IrZnIn2 (P6_3/mmc, #194), neutral interstitial neon (Ne_i), relative to the pure elements, supercell of 32 atoms; r²SCAN; defect formation energy 2.44 eV
Cd3SSe2 (P3m1, #156), neutral vacant cadmium site (VCd) (site 6 of 6), relative to the pure elements, supercell of 36 atoms; GGA-PBEsol; defect formation energy 3.27 eV